{"formula": "amorphous WO3 with 4.1 OH per nm² (a model of tungsten's native oxide)", "case": "reaction O-H* + HfCl4 → O-HfCl3* + HCl at a full inhibitor layer of trimethoxy(propyl)silane (bound by Si(nPr)(OMe)3 + H* → SiC5H13O2* + CH4O; 2.0 per nm²), 1.46 nm² cell", "xc": "r²SCAN+rVV10", "remark": "not checked against measurements; a higher saddle may lie on the way; an unconfirmed saddle; one patch of a glass that a learned potential made", "transition-state energy (relative to the separated reactants) [eV]": 0.19, "activation barrier (from the adsorbed state) [eV]": 1.18, "shift of the transition-state energy by the inhibitor (inhibited less uninhibited surface, each at its best site) [eV]": 1.01}
{"formula": "Cu₂O(100) with bridging OH at an areal density of 5.6/nm², standing in for copper's native oxide", "case": "tetrakis(dimethylamido)hafnium adsorbed on a full inhibitor layer of acetylacetone (enol) (bound by Hacac + OH* → C5H7O2* + H2O; 2.8 per nm²), less one molecule per cell,, 1.43 nm² of surface per supercell", "xc": "HSE06-D3(BJ)//r²SCAN+rVV10", "remark": "not checked against measurements", "molecular adsorption energy (negative if bound) [eV]": -1.16}
{"formula": "bare TiN(100)", "case": "reaction GaCl3 → GaCl2* + Cl* at a full inhibitor layer of aniline (bound by aniline → C6H6N* + ½ H2; 4.5 per nm²), 1.78 nm² cell", "xc": "optB88-vdW//r²SCAN+rVV10", "remark": "not checked against measurements; from a constrained structure, not a true saddle; other bonds change too; the top may be a constrained point on the way into the layer", "transition-state energy (relative to the separated reactants) [eV]": 0.19, "shift of the transition-state energy by the inhibitor (inhibited less uninhibited surface, each at its best site) [eV]": 3.25}
{"formula": "clean Cu(111)", "case": "(benzene)(1,3-cyclohexadiene)ruthenium adsorbed on a full inhibitor layer of butanethiol (bound by BuSH → C4H9S* + ½ H2; 6.1 per nm²), less one molecule per cell,, 1.48 nm² of surface per supercell", "xc": "transition-state theory on r²SCAN+rVV10", "remark": "not checked against measurements; with estimated vibrations", "log10 of the rate constant of molecular desorption in s⁻¹ (150 °C)": 11.9}